Calculated properties

[rVV10] Mo3S2Se4 (space group #164): mean atomic volume = 20.2 Å3/atom
[HSE06] Hf5ZrO6 (space group P-6): mean atomic volume = 12.5 Å3/atom
[LDA] V2Se (space group #129): mean atomic volume = 15.1 Å3/atom
[PBEsol] In3Ga2As4Bi (space group #160): mean atomic volume = 27.7 Å3/atom